DFT results

When CuPdSc (#63) is calculated with r2SCAN, the unscreened Drude plasma energy is 4.61 eV, the smallest principal value of unscreened ħω_p is 4.14 eV, the lowest plasmon energy is 9.61 eV, the plasmonic figure of merit −ε′/ε″ at 633 nm is 0.43, the solar absorptivity of the opaque material is 40 % and the T_vis of a 10 nm film is 38 %. We ran r2SCAN on Ga2Mg6N (#225) and found that its unscreened Drude plasma energy is 5.29 eV, its lowest plasmon energy is 13.16 eV, its plasmonic figure of merit −ε′/ε″ at 633 nm is 0.08, its solar absorptivity of the opaque material is 31 %, its T_vis of a 10 nm film is 25 % and its average interband dielectric loss factor ε″ over the 800–2500 nm band is 33. We ran r2SCAN on RhNi2V (#59) and found that its unscreened Drude plasma energy is 2.61 eV, its smallest principal value of unscreened ħω_p is 2.34 eV, its lowest plasmon energy is 10.86 eV, its solar absorptivity of the opaque material is 32 %, its T_vis of a 10 nm film is 7 % and its width of the energy range where the principal components of Re ε differ in sign is 0.00 eV. We ran r2SCAN on Rh4Ni4Fe (#139) and found that its unscreened Drude plasma energy is 4.68 eV, its smallest principal value of unscreened ħω_p is 4.36 eV, its plasmonic figure of merit −ε′/ε″ at 633 nm is 0.58, its solar absorptivity of the opaque material is 28 %, its T_vis of a 10 nm film is 15 % and its width of the energy range where the principal components of Re ε differ in sign is 0.00 eV. When InZn3Au4Ca2 (#115) is calculated with r2SCAN, the unscreened Drude plasma energy is 5.25 eV, the smallest principal value of unscreened ħω_p is 3.66 eV, the lowest plasmon energy is 8.23 eV, the plasmonic figure of merit −ε′/ε″ at 633 nm is 1.6, the solar absorptivity of the opaque material is 22 % and the T_vis of a 10 nm film is 35 %. When Ti6Sb2S (#189) is calculated with r2SCAN, the unscreened Drude plasma energy is 2.00 eV, the smallest principal value of unscreened ħω_p is 1.71 eV, the lowest plasmon energy is 7.66 eV, the plasmonic figure of merit −ε′/ε″ at 633 nm is 0.32, the solar absorptivity of the opaque material is 42 % and the T_vis of a 10 nm film is 27 %. When C14 Fe2Ti is calculated with r2SCAN, the unscreened Drude plasma energy is 3.09 eV, the smallest principal value of unscreened ħω_p is 2.80 eV, the lowest plasmon energy is 9.58 eV, the plasmonic figure of merit −ε′/ε″ at 633 nm is 0.09, the solar absorptivity of the opaque material is 40 % and the T_vis of a 10 nm film is 17 %. We ran r2SCAN on Al8Rh2Ge (#12) and found that its unscreened Drude plasma energy is 4.57 eV, its smallest principal value of unscreened ħω_p is 4.13 eV, its lowest plasmon energy is 17.65 eV, its solar absorptivity of the opaque material is 40 %, its T_vis of a 10 nm film is 13 % and its width of the energy range where the principal components of Re ε differ in sign is 0.00 eV. When β-brass (ZnCu) is calculated with r2SCAN, the unscreened Drude plasma energy is 9.87 eV, the lowest plasmon energy is 2.49 eV, the threshold photon energy ħω_ib for interband absorption is 2.47 eV, the spectral width of the transmission window above the plasmon is 0.00 eV, the plasmonic figure of merit −ε′/ε″ at 633 nm is 12 and the solar absorptivity of the opaque material is 16 %. When Sn6AsSe3S2 (#12) is calculated with r2SCAN+rVV10, the unscreened Drude plasma energy is 3.66 eV, the smallest principal value of unscreened ħω_p is 3.39 eV, the lowest plasmon energy is 15.89 eV, the solar absorptivity of the opaque material is 43 %, the T_vis of a 10 nm film is 10 % and the width of the energy range where the principal components of Re ε differ in sign is 0.00 eV. When Y8Si3Te3Se (#166) is calculated with r2SCAN+rVV10, the unscreened Drude plasma energy is 2.35 eV, the smallest principal value of unscreened ħω_p is 2.01 eV, the lowest plasmon energy is 15.14 eV, the solar absorptivity of the opaque material is 60 %, the T_vis of a 10 nm film is 41 % and the width of the energy range where the principal components of Re ε differ in sign is 0.00 eV. When In4ZnBa5 (#123) is calculated with r2SCAN, the unscreened Drude plasma energy is 3.82 eV, the smallest principal value of unscreened ħω_p is 2.93 eV, the lowest plasmon energy is 9.45 eV, the plasmonic figure of merit −ε′/ε″ at 633 nm is 0.62, the solar absorptivity of the opaque material is 37 % and the T_vis of a 10 nm film is 35 %. When Ti2Co4Ga3 (P-3m1) is calculated with r2SCAN, the unscreened Drude plasma energy is 2.45 eV, the smallest principal value of unscreened ħω_p is 2.28 eV, the lowest plasmon energy is 15.89 eV, the solar absorptivity of the opaque material is 48 %, the T_vis of a 10 nm film is 16 % and the width of the energy range where the principal components of Re ε differ in sign is 0.00 eV. When Ga3Au4PdBa2 (#115) is calculated with r2SCAN, the unscreened Drude plasma energy is 4.41 eV, the smallest principal value of unscreened ħω_p is 3.32 eV, the lowest plasmon energy is 9.87 eV, the plasmonic figure of merit −ε′/ε″ at 633 nm is 0.52, the solar absorptivity of the opaque material is 35 % and the T_vis of a 10 nm film is 31 %. When Ag2MgCa2 (#127) is calculated with r2SCAN, the unscreened Drude plasma energy is 5.24 eV, the smallest principal value of unscreened ħω_p is 5.09 eV, the lowest plasmon energy is 4.55 eV, the spectral width of the transmission window above the plasmon is 0.00 eV, the plasmonic figure of merit −ε′/ε″ at 633 nm is 2.3 and the solar absorptivity of the opaque material is 21 %. We ran r2SCAN on GaNiCoTi (#216) and found that its unscreened Drude plasma energy is 3.06 eV, its lowest plasmon energy is 16.16 eV, its solar absorptivity of the opaque material is 51 %, its T_vis of a 10 nm film is 20 % and its average interband dielectric loss factor ε″ over the 800–2500 nm band is 13. When RhYSbO (#129) is calculated with r2SCAN, the unscreened Drude plasma energy is 3.16 eV, the smallest principal value of unscreened ħω_p is 0.65 eV, the lowest plasmon energy is 14.21 eV, the solar absorptivity of the opaque material is 59 %, the T_vis of a 10 nm film is 33 % and the width of the energy range where the principal components of Re ε differ in sign is 0.38 eV. We ran r2SCAN on Zn2Cu2Hf (#59) and found that its unscreened Drude plasma energy is 5.14 eV, its smallest principal value of unscreened ħω_p is 3.68 eV, its lowest plasmon energy is 14.28 eV, its plasmonic figure of merit −ε′/ε″ at 633 nm is 0.62, its solar absorptivity of the opaque material is 37 % and its T_vis of a 10 nm film is 37 %. When MgAu2Zn5 (Immm) is calculated with r2SCAN, the unscreened Drude plasma energy is 7.49 eV, the smallest principal value of unscreened ħω_p is 7.21 eV, the lowest plasmon energy is 10.13 eV, the plasmonic figure of merit −ε′/ε″ at 633 nm is 1.0, the solar absorptivity of the opaque material is 21 % and the T_vis of a 10 nm film is 20 %. We ran r2SCAN+rVV10 on Ge3Te4 (#166) and found that its unscreened Drude plasma energy is 4.31 eV, its smallest principal value of unscreened ħω_p is 3.44 eV, its solar absorptivity of the opaque material is 44 %, its T_vis of a 10 nm film is 14 % and its average interband dielectric loss factor ε″ over the 800–2500 nm band is 17. When Ca2GaSn2 (P4/mbm) is calculated with r2SCAN, the unscreened Drude plasma energy is 4.27 eV, the smallest principal value of unscreened ħω_p is 3.19 eV, the lowest plasmon energy is 11.98 eV, the plasmonic figure of merit −ε′/ε″ at 633 nm is 0.01, the solar absorptivity of the opaque material is 42 % and the T_vis of a 10 nm film is 25 %. When LaAu4Al (Cmmm) is calculated with r2SCAN, the unscreened Drude plasma energy is 5.62 eV, the smallest principal value of unscreened ħω_p is 4.83 eV, the lowest plasmon energy is 10.80 eV, the plasmonic figure of merit −ε′/ε″ at 633 nm is 0.91, the solar absorptivity of the opaque material is 33 % and the T_vis of a 10 nm film is 43 %. We ran r2SCAN on Ga2MgSr2 (#12) and found that its unscreened Drude plasma energy is 2.80 eV, its smallest principal value of unscreened ħω_p is 2.14 eV, its lowest plasmon energy is 10.93 eV, its plasmonic figure of merit −ε′/ε″ at 633 nm is 0.12, its solar absorptivity of the opaque material is 45 % and its T_vis of a 10 nm film is 30 %. When Ti2CoNi9 (P4/mmm) is calculated with r2SCAN, the unscreened Drude plasma energy is 2.61 eV, the smallest principal value of unscreened ħω_p is 2.13 eV, the lowest plasmon energy is 11.80 eV, the plasmonic figure of merit −ε′/ε″ at 633 nm is 0.14, the solar absorptivity of the opaque material is 34 % and the T_vis of a 10 nm film is 12 %.